Computed values

| Formula | System | Functional | Remark | Result |
|---|---|---|---|---|
| SiO2 (amorphous, surface OH: 4.1 nm⁻²) | band of the Si-O stretch of OH bonded to Si (mixed with the bend of OH bonded to Si; the higher in wavenumber of 2 such; one mode per cell) at the reacting site before the step O-H* + O-Ru(C5H5)* → (O)2Ru* + CpH (earlier: RuCp2 binds at O-H and loses Cp as CpH), 1.5 nm² supercell | r2SCAN+rVV10 | one small patch, and a learned potential made the glass | d_avg of the bonds involved in the stretching mode 1.595 Å; Cartesian IFC between the bonded atoms in the bond direction 31.5 eV/Å²; weight of the assigned motion in the band 48 % |
| amorphous In-Ga-Zn-O (In:Ga:Zn = 1:4:1) | Ga atom (bonded to 4 O at 1.83 to 1.86 Å), defect-free, melt-quenched sample 6 | DFT-r2SCAN | such values missed their lab check; a learned potential made the glass | ⁷¹Ga quadrupolar coupling constant C_Q 6.1 MHz; EFG tensor asymmetry 0.77 |